r2SCAN gives the In-Rh complex formed by replacing two Ag atoms with one In and one Rh in Ag in Fm-3m (108-atom host supercell) a distance between the indium and rhodium atoms in the most energetically favorable arrangement found of 2.74 Å.